Within RPBE on rescaled r2SCAN geometries, He trapped at a vacancy of Al in Ni3Al (space group Pm-3m) (remark: not checked against measurements; run without spin, though r2SCAN would give the crystal moments) is found to have a log10 of the vacancies per host atom needed to trap half of the He (100 °C) of -36.5, a log10 of the vacancies per host atom needed to trap half of the He (400 °C) of -20.2 and a log10 of the vacancies per host atom needed to trap half of the He (800 °C) of -12.7.
Within r2SCAN+rVV10 on rescaled r2SCAN geometries, He trapped at a vacancy of C in Ti2AlC (space group P63/mmc) (remark: not checked against measurements) is found to have a log10 of the vacancies per host atom needed to trap half of the He (100 °C) of -2.8, a log10 of the vacancies per host atom needed to trap half of the He (400 °C) of -1.7 and a log10 of the vacancies per host atom needed to trap half of the He (800 °C) of -1.2.
He at a vacancy trap on the Si sublattice of CoSi (space group P213) was studied in RPBE on rescaled r2SCAN geometries (remark: not checked against measurements), where its log10 of the vacancies per host atom needed to trap half of the He (100 °C) equals -50.3, its log10 of the vacancies per host atom needed to trap half of the He (400 °C) equals -27.8 and its log10 of the vacancies per host atom needed to trap half of the He (800 °C) equals -17.3.